First-principles data

With transition-state theory on HSE06-D3(BJ)//r2SCAN+rVV10, we obtain for the reaction CH3* + H* → CH2* + H2(g) (elimination from an adsorbed fragment; the group's H leaves with the other site's H) at two neighbouring top atoms (C-CH3 and C-H) on otherwise H-passivated 4H-SiC (0001̄) surface (in-plane supercell area of 0.98 nm²) (remark: not checked against measurements) a log10 of the barrier-crossing rate constant (k in s⁻¹) at 1100 °C of 0.3, a log10 of the barrier-crossing rate constant (k in s⁻¹) at 1350 °C of 2.7 and a log10 of the barrier-crossing rate constant (k in s⁻¹) at 1600 °C of 4.5.